Compound  Space group  Theory  Result
CuLaSi₂  Cmcm  DFT (r2SCAN)  CIELAB lightness 77; CIELAB a* (+ red, − green) 2; CIELAB b* (+ yellow, − blue) -1; C* 2
Zr5FeBi3  P-62m  DFT (r2SCAN)  per-atom electron population of the occupied Bi(6p) states 3.5; EF-referenced center of mass of the occupied Bi 6p partial DOS -3.64 eV
IrLa₆Se₅  C2/m  r2SCAN+rVV10  bulk modulus K 66 GPa
3R-NbS₂  -  r2SCAN+rVV10 shifted to the HSE06 gap  n(E ⊥ c) at 589 nm 3.05; refractive index along the c axis at 589 nm 2.42
Sn2Se3  Pnma  r2SCAN+rVV10 shifted to the HSE06 gap  calculated optical absorption onset relative to Eg 0.29 eV; threshold energy for direct absorption of 10 per micrometer 1.97 eV; α_direct at λ = 589 nm 22 per μm; theoretical maximum power conversion efficiency of a 0.5 μm thick solar cell from direct absorption 23.2 %
CuSbS₂  C2/c  DFT (r2SCAN)  electron DOS effective mass 1.5 mₑ; effective density of states in the conduction band at room temperature 4.6e+19 per cm³; energy of the next conduction band above the lowest one 0.11 eV; hole eff. mass 2.0 mₑ; DOS effective mass m*_DOS (holes) 5.9 mₑ; effective density of states in the valence band at room temperature 3.6e+20 per cm³
PtAgO₃  Fd3̄m  DFT (r2SCAN)  nearest-neighbour bond length d(Pt–O) 1.97 angstrom; nearest-neighbour bond length d(Ag–O) 2.42 angstrom
CaCu₂P₄O₁₄  P1̄  DFT (r2SCAN)  ΔHf -2.0 eV per atom
NiTa₂B₂  P4/mbm  DFT (r2SCAN)  per-atom electron population of the occupied Ta(5d) states 4.0; EF-referenced center of mass of the occupied Ta 5d partial DOS -3.37 eV; per-atom electron population of the occupied Ni(3d) states 8.7; EF-referenced center of mass of the occupied Ni 3d partial DOS -2.36 eV; per-atom electron population of the occupied B(2p) states 2.6; EF-referenced center of mass of the occupied B 2p partial DOS -4.26 eV
CeTlSe₂  R3̄m  r2SCAN+rVV10  hydrostatic pressure coefficient of the energy gap -15.2 meV/GPa; calculated slope of Eg versus the natural logarithm of volume 0.63 eV; calculated dE_g^dir/d ln V 0.64 eV; slope of ln(magnetic moment) vs. ln(volume) 0.07; bulk modulus under hydrostatic loading 41.5 GPa
ScY₂Ca  P4/mmm  DFT (r2SCAN)  average partial charge on calcium by Bader partitioning 1.05 e; average partial charge on yttrium by Bader partitioning -0.06 e; average partial charge on scandium by Bader partitioning -0.92 e
CuNiFe  P4/nmm  DFT (r2SCAN)  total magnetic moment per atom 0.0 μ_B/atom